DFT results

According to r2SCAN meta-GGA, antimony impurity atoms dissolved in Mo₃Al intermetallic (space group No. 223) (chemical potentials bounded by the elemental phases or spontaneous vacancy formation, competing compounds not considered) (remark: this method missed its lab check; this route is in doubt) has a Mo-rich equilibrium activation enthalpy of diffusion via V_Mo, with its most stable site as the zero of energy of 7.67 eV and an activation energy for Mo-vacancy-mediated diffusion at equilibrium under Al-rich conditions, referenced to the most stable site of 5.96 eV.
According to optB86b-vdW on r2SCAN geometries, gallium impurity atoms dissolved in MoN (molybdenum nitride) (space group No. 62) (chemical potentials bounded by the elemental phases or spontaneous vacancy formation, competing compounds not considered) (remark: the same calculation in r2SCAN missed its lab check; the perfect host can distort, which makes this less sure; this route is in doubt) has a Mo-rich equilibrium activation enthalpy of diffusion via V_Mo, with its most stable site as the zero of energy of 3.78 eV and an activation energy for Mo-vacancy-mediated diffusion at equilibrium under N-rich conditions, referenced to the most stable site of 2.71 eV.
At the optB86b-vdW on r2SCAN geometries level, chromium impurity atoms dissolved in MoC (molybdenum carbide) (space group No. 187) (chemical potentials bounded by the elemental phases or spontaneous vacancy formation, competing compounds not considered) (remark: the same calculation in r2SCAN missed its lab check) shows a Mo-rich equilibrium activation enthalpy of diffusion via V_Mo, with its most stable site as the zero of energy of 9.12 eV and an activation energy for Mo-vacancy-mediated diffusion at equilibrium under C-rich conditions, referenced to the most stable site of 8.67 eV.